{"formula": "CuHg₂InSe₄", "sg": "I-42m, No. 121", "xc": "r2SCAN+rVV10", "volumetric mass density [g/cm³]": 7.01, "E_hull (compound itself excluded from the hull) [meV per atom]": 11, "cohesion energy [eV/atom]": 2.77}
{"formula": "Dy6IrSe5", "sg": "C2/m", "case": "(10-1) surface", "xc": "r²SCAN", "work function [eV]": 3.02}
{"formula": "inverse spinel magnesium orthostannate", "sg": "Imma, No. 74", "xc": "r²SCAN", "largest principal value of the r2SCAN BTE lattice thermal conductivity tensor at 300 K [W m-1 K-1]": 29.16}
{"formula": "Sc₃Te₂S₂", "sg": "C2/m, No. 12", "xc": "r²SCAN", "average volume per atom [A^3/atom]": 23.8}